Calculations on La2CCl2 (P-3m1) with PBEsol+U+SOC yield a direction-averaged hole mass mh (harmonic mean) of 1.795 m0.

With r2SCAN, we obtain for HfBaAsPO8 (Cm, #8) (+2.4% biaxial strain parallel to (100), zero out-of-plane strain) (remark: doubtful) a direction-averaged hole mass mh (harmonic mean) of 3.857 m0.

Calculations on SnKAs (P6_3mc, #186) with SCAN yield a direction-averaged hole mass mh (harmonic mean) of 0.334 m0.

Calculations on Ag3PSe4 (Pmn21) (+1.6% biaxial strain in the (100) plane) with r2SCAN yield a direction-averaged hole mass mh (harmonic mean) of 0.955 m0, an E_strained − E_unstrained of 2.687 meV atom⁻¹ and a mean in-plane stress σ∥ (positive = tensile) of 1.126 GPa.

With r²SCAN+D3(BJ), we obtain for Kr (Fm-3m, #225) (at 6 gigapascals) (remark: doubtful) a direction-averaged hole mass mh (harmonic mean) of 1.034 m0.

Calculations on Ga4TeSe3 (Cm, #8) with vdW-DF-C09 (remark: doubtful: the differences between the cells may be largely numerical noise or rounding) yield a direction-averaged hole mass mh (harmonic mean) of 0.259 m0.

With r2SCAN, we obtain for MgSiO3 post-perovskite (-1.2% [100] uniaxial strain) (remark: doubtful) a direction-averaged hole mass mh (harmonic mean) of 1.204 m0.

With PBEsol, we obtain for CaSr3O4 (Pm-3m, #221) a direction-averaged hole mass mh (harmonic mean) of 0.852 m0.